Computed values

Si vacancy near the interface of SiO2 on 4H-SiC(11-20), distance 2.3 Å from interface 1 into 4H-SiC by HSE06 (remark: one site in one model; shallow levels aren't counted; the defect moves or rebonds away from this site; a broken-symmetry spin state) → most stable defect charge state at the valence-band edge of 4H-SiC 2 e, q at E$_F$ = E$_{CBM}$ (4H-SiC) -3 e